Within PBEsol ΔSCF on r²SCAN+rVV10 geometries, a Cl atom (in Cl3Si; bonded to Si, and to Zr of the surface; Cl-Si 2.26 Å, Cl-surface Zr 2.66 Å) of the adsorbed product of the step SiCl3* → SiCl2* + Cl* (earlier: Si2Cl6 dissociates at its bond to SiCl3; SiCl3 = trichlorosilyl) on bare monoclinic ZrO2(-111) (coverage 0.75 per nm²) (remark: its lab check passed, but had no case like this; the product may have lower forms) is found to have a Cl 2p3/2 core-level binding energy (CLBE, from the surface's pre-adsorption vacuum level, aligned to one measured peak) of 204.12 eV.